Computed values

formula  system  functional  remark  core-level Al 2p3/2 binding-energy shift (relative to Al bonded to 3 C in gaseous AlMe3) [eV]
hydroxylated α-Al2O3(0001), with 15.3 bridging OH per nm²  Al atom (bonded to 3 C, and to O of the surface) of intact adsorbed AlMe3, coverage 0.73 per nm²  PBEsol ΔSCF on r2SCAN+rVV10 geometries  not checked against measurements  -2.51